We ran DD-PBE0 on HSE06 geometries on S substituting for O (S_O) in c-indium oxide (charge +1, spin 1/2, about C1 symmetry, nucleus: In with 6 O at 2.16 to 2.23 Å, 3.5 Å from the atom with the most spin) (remark: this charge is never the stable one) and found that its C_Q(¹¹⁵In) is 165 MHz and its Voronoi spin population of the atom is -0.004 electrons.

When a N interstitial (Nᵢ) in IGZO (#10) (Ga and Zn ordered in rows, charge +2, spin 1/2, about Cs symmetry, nucleus: In with 6 O at 2.09 to 2.43 Å and 1 N at 2.20 Å, 2.2 Å from the atom with the most spin) is calculated with DD-PBE0 on HSE06 geometries, the C_Q(¹¹⁵In) is -152 MHz and the Voronoi spin population of the atom is -0.003 electrons.